Computed values

| Compound | Symmetry | Functional | Result |
|---|---|---|---|
| La₂YS₃ | I4/mmm | r2SCAN | unscreened free-carrier plasma energy ħω_p 5.22 eV; minimum Drude plasma frequency over polarization directions 4.91 eV; lowest bulk plasmon energy 12.13 eV; Q_LSP (−ε′/ε″) at 633 nm 1.9; solar-weighted absorptance of an optically thick sample 34 %; luminous transmittance of a 10 nm thick film 77 % |
| Y₃Ni₂Ag | P4/mmm | r2SCAN | unscreened free-carrier plasma energy ħω_p 5.11 eV; minimum Drude plasma frequency over polarization directions 4.36 eV; lowest bulk plasmon energy 12.12 eV; Q_LSP (−ε′/ε″) at 633 nm 0.27; solar-weighted absorptance of an optically thick sample 41 %; luminous transmittance of a 10 nm thick film 44 % |
| Ca₂Ag₃AuGa₄ | P4̄m2 | r2SCAN | unscreened free-carrier plasma energy ħω_p 5.84 eV; minimum Drude plasma frequency over polarization directions 4.24 eV; lowest bulk plasmon energy 11.28 eV; Q_LSP (−ε′/ε″) at 633 nm 1.3; solar-weighted absorptance of an optically thick sample 24 %; luminous transmittance of a 10 nm thick film 36 % |
| Sc₆Rh₅Ge | Immm | r2SCAN | unscreened free-carrier plasma energy ħω_p 3.74 eV; minimum Drude plasma frequency over polarization directions 3.59 eV; lowest bulk plasmon energy 12.88 eV; Q_LSP (−ε′/ε″) at 633 nm 0.52; solar-weighted absorptance of an optically thick sample 40 %; luminous transmittance of a 10 nm thick film 49 % |
| PdNb₄Se₈ | P6₃/mmc | r2SCAN | unscreened free-carrier plasma energy ħω_p 1.92 eV; minimum Drude plasma frequency over polarization directions 1.84 eV; lowest bulk plasmon energy 20.93 eV; solar-weighted absorptance of an optically thick sample 61 %; luminous transmittance of a 10 nm thick film 39 %; width of the hyperbolic region 0.00 eV |
| LaAu3In | Cmcm | r2SCAN | unscreened free-carrier plasma energy ħω_p 4.76 eV; minimum Drude plasma frequency over polarization directions 4.37 eV; lowest bulk plasmon energy 11.43 eV; Q_LSP (−ε′/ε″) at 633 nm 0.80; solar-weighted absorptance of an optically thick sample 32 %; luminous transmittance of a 10 nm thick film 31 % |
| Mg₂GaAl₂ | Cmmm | r2SCAN | unscreened free-carrier plasma energy ħω_p 8.96 eV; minimum Drude plasma frequency over polarization directions 8.47 eV; lowest bulk plasmon energy 13.65 eV; Q_LSP (−ε′/ε″) at 633 nm 1.5; solar-weighted absorptance of an optically thick sample 16 %; luminous transmittance of a 10 nm thick film 12 % |
| Sc4Ag3Sn | P4/mmm | r2SCAN | unscreened free-carrier plasma energy ħω_p 3.08 eV; minimum Drude plasma frequency over polarization directions 3.01 eV; lowest bulk plasmon energy 12.39 eV; Q_LSP (−ε′/ε″) at 633 nm 0.03; solar-weighted absorptance of an optically thick sample 49 %; luminous transmittance of a 10 nm thick film 37 % |
| Sr3MgAl8 | R3m | r2SCAN | unscreened free-carrier plasma energy ħω_p 5.09 eV; minimum Drude plasma frequency over polarization directions 4.82 eV; lowest bulk plasmon energy 12.77 eV; Q_LSP (−ε′/ε″) at 633 nm 0.47; solar-weighted absorptance of an optically thick sample 30 %; luminous transmittance of a 10 nm thick film 21 % |
| MgIrGe | P4/nmm | r2SCAN | unscreened free-carrier plasma energy ħω_p 4.47 eV; minimum Drude plasma frequency over polarization directions 3.62 eV; lowest bulk plasmon energy 1.07 eV; width of the transparent window on the high-energy side of the plasmon 0.00 eV; solar-weighted absorptance of an optically thick sample 53 %; luminous transmittance of a 10 nm thick film 29 % |
| TiPd₈Cu₂ | C2/m | r2SCAN | unscreened free-carrier plasma energy ħω_p 3.35 eV; minimum Drude plasma frequency over polarization directions 3.20 eV; lowest bulk plasmon energy 8.15 eV; Q_LSP (−ε′/ε″) at 633 nm 0.55; solar-weighted absorptance of an optically thick sample 31 %; luminous transmittance of a 10 nm thick film 17 % |
| Ta3Ag | Cmmm | r2SCAN | unscreened free-carrier plasma energy ħω_p 5.43 eV; minimum Drude plasma frequency over polarization directions 4.12 eV; lowest bulk plasmon energy 16.24 eV; Q_LSP (−ε′/ε″) at 633 nm 0.58; solar-weighted absorptance of an optically thick sample 35 %; luminous transmittance of a 10 nm thick film 25 % |
| Ba₃Ag₂Au | Cmmm | r2SCAN | unscreened free-carrier plasma energy ħω_p 4.46 eV; minimum Drude plasma frequency over polarization directions 4.41 eV; lowest bulk plasmon energy 8.81 eV; solar-weighted absorptance of an optically thick sample 49 %; luminous transmittance of a 10 nm thick film 45 %; width of the hyperbolic region 0.00 eV |
| La₈Zn₂Si | C2/m | r2SCAN | unscreened free-carrier plasma energy ħω_p 2.19 eV; minimum Drude plasma frequency over polarization directions 1.95 eV; lowest bulk plasmon energy 11.19 eV; Q_LSP (−ε′/ε″) at 633 nm 0.41; solar-weighted absorptance of an optically thick sample 33 %; luminous transmittance of a 10 nm thick film 20 % |
| MgAgGa3 | P21/m | r2SCAN | unscreened free-carrier plasma energy ħω_p 6.20 eV; minimum Drude plasma frequency over polarization directions 5.62 eV; lowest bulk plasmon energy 12.75 eV; Q_LSP (−ε′/ε″) at 633 nm 0.74; solar-weighted absorptance of an optically thick sample 23 %; luminous transmittance of a 10 nm thick film 12 % |
| LiNpCu₂P₂ | P3̄m1 | r2SCAN | unscreened free-carrier plasma energy ħω_p 2.22 eV; minimum Drude plasma frequency over polarization directions 1.80 eV; lowest bulk plasmon energy 16.79 eV; solar-weighted absorptance of an optically thick sample 57 %; luminous transmittance of a 10 nm thick film 30 %; width of the hyperbolic region 0.00 eV |